Calculated properties

1. As2BaLi4 (space group R-3m): r2SCAN shifted to the HSE06 gap long-wavelength limit of the optical refractive index n∞ 2.76, optical dielectric constant 7.60, RI at 589 nm 3.78, Δn (long-wavelength limit) 0.180, 589 nm birefringence 0.650, photon energy at which the direct absorption coefficient reaches 1 μm⁻¹ 2.06 eV
2. Ir2MgSn (space group Fm-3m): r²SCAN minimum iridium–tin bond distance d_min 2.73 Å, minimum magnesium–iridium bond distance d_min 2.73 Å
3. IrPdY2 (space group P4/mmm): r²SCAN (remark: elastically unstable) stiffness coefficient c11 117 GPa, stiffness coefficient c12 128 GPa, stiffness coefficient c13 93.3 GPa, stiffness coefficient c33 157 GPa, stiffness coefficient c44 41.2 GPa, stiffness coefficient c66 36.0 GPa
4. CoCuGe4Y2 (space group Amm2): r²SCAN formation energy -0.60 eV per atom
5. BiInK2O (space group P2_1/m): r2SCAN shifted to the HSE06 gap + SOC computed energy difference ΔE (absorption onset minus band gap) 0.00 eV, photon energy at which the direct absorption coefficient reaches 10 μm⁻¹ 1.65 eV, α_direct at λ = 589 nm 17 per μm, ideal solar conversion efficiency of a 0.5 micron thick PV cell without phonon-assisted absorption 15.1 %
6. NSY2 (space group P6_3/mmc): r²SCAN CIELAB lightness L* 63, CIELAB a* -4, yellowness (b*) 14, C* 14
7. MgO8V4 (space group C2): r2SCAN+U volume 11.2 Å^3/atom
8. TaW5 (space group C2/m): r²SCAN ρλ along the worst axis 12.0 ×10⁻¹⁶ Ω m²
9. C10H14N2O5 (space group P1): HSE computed VBM–CBM gap 4.44 eV
10. Ta2Co2Al (space group P4/mbm): r²SCAN compression modulus 199 GPa
11. La2Ni2Rh (space group Immm): r²SCAN CIELAB lightness L* 80, CIELAB a* -2, yellowness (b*) 2, C* 3
12. AgCuF8Ni2 (space group Cmmm): r2SCAN+U energy above the ground-state hull 50 meV atom⁻¹, density 5.06 g/cm3